| crystal | symmetry | case | theory | mean atomic volume [Å³ per atom] |
|---|---|---|---|---|
| Nb2Ti3V4 | P-3m1 | - | r2SCAN meta-GGA | 15.6 |
| PbZnS2 | R-3m | at 1.5 GPa | r2SCAN meta-GGA | 20.6 |